Calculated properties

m-HfO2(-111) surface, modified from bare by replacing O with 2 Br (0.8 nm⁻²), recoil ejection of HfBr from the surface, one trajectory at a recoil energy of 20.61 eV, collective outward-normal kick to HfBr including bridging ligands, 6 Hf-O and 1 Br-Hf surface bonds, Hf 2.67 Å below the highest atom, 1.31 nm² cell, 0 K, departing species defined as the kicked atoms and any ligands hanging on them, excluding any that split off by r2SCAN molecular dynamics → force pulling the departing fragment back (at 14.54 fs) 6.14 eV/Å, force pulling the departing fragment back (at 29.54 fs) 5.76 eV/Å, force pulling the departing fragment back (at 43.29 fs) 5.00 eV/Å, force pulling the departing fragment back (at 60.76 fs) 3.39 eV/Å, force pulling the departing fragment back (at 78.48 fs) 2.81 eV/Å, force pulling the departing fragment back (at 99.48 fs) 2.30 eV/Å
HF-modified α-quartz SiO2(0001) (initially bare, siloxane-bridged, 3.5 HF/nm²), recoil ejection of SiF(OH) from the surface, 19.79 eV recoil of SiF(OH) as a whole along the outward surface normal, 2 Si-O bonds to the surface, Si 2.08 Å below the highest atom, 1.44 nm² cell, 0 K, single trajectory, departing fragment = kicked atoms plus any ligands still attached, minus any atoms that broke away by r2SCAN molecular dynamics → force pulling the departing fragment back (at 184.09 fs) 1.67 eV/Å